MFM capacitor at V = 0 (film: Pca21 ZrO$_2$ (001), both electrodes: Mo (110)), 8 cation planes thick, bcc Mo strained to fit the film, abrupt single-domain model, polarization counted from cubic fluorite, with 1/2 O removed and 1/2 N added for each outermost cation at its top interface, polarized away from the top interface, at the interface that the polarization points toward; r2SCAN+rVV10 (remark: not checked against measurements; the film reconstructed here); areal number density of film O to electrode Mo contacts 12.5 per nm²; shortest distance from a film oxygen atom to an electrode molybdenum atom 2.10 Å; avg. contact length, film O to electrode Mo 2.18 Å; areal number density of film Zr to electrode Mo contacts 28.8 per nm²; shortest distance from a film zirconium atom to an electrode molybdenum atom 2.79 Å; avg. contact length, film Zr to electrode Mo 3.24 Å
Zr-O hydrolysis step in acidic wet etching of ZrO$_2$ (modeled by the Zr(OH)$_3$-OZr(OH)$_3$ cluster) with aqueous H$_3$O⁺, cluster-continuum, 1 added explicit waters, etchant at 1 M, hydrolysis path; PBE0-D3(BJ)/SMD//B3LYP-D4 (remark: this method missed its lab check; a structure keeps a stray imaginary mode; includes the metal's uptake of water; the metal may hold too few waters; with so few waters the separated reactants lie too high, so the etchant seems too reactive; forms with a further bridge, which can be much lower, were left out); Gibbs free energy of association of the separated reactants into the reactant complex at 25 °C -63.1 kJ mol⁻¹
inward O diffusion at the ε-TaN(10$\bar{1}$1) surface with N termination, O coverage 4.8 nm⁻² (4 per cell), least strongly bound atom, lowest-energy subsurface site at depth ≤ 2.15 Å → lowest-energy site at depth 2.15–4.3 Å, others stay on the surface; rev-vdW-DF2 (remark: not checked against measurements; metastable, as a structure with another adatom moved lies lower; the saddle leads to a state with a displaced host atom); overall classical barrier height (ZPE excluded) 2.77 eV; shift in activation energy due to zero-point vibrations -0.04 eV; attempt frequency ν$_0$ (T = 300 °C) 9.5e+12 s⁻¹
zinc-blende InP in #216, $\mathrm{Rh_{In}}$ defect, charge +2, atom: In with 4 P at 2.55 to 2.65 Å, 4.1 Å from the defect; r2SCAN ΔSCF (remark: such values missed their lab check, which had only other elements; one k-point can split like atoms by about 0.3 eV); ΔE$_B$(In 3d) relative to the perfect crystal 0.39 eV; In 3d initial-state CLS vs. defect-free bulk 0.46 eV; final-state relaxation contribution to the In 3d BE shift from the perfect-lattice value -0.07 eV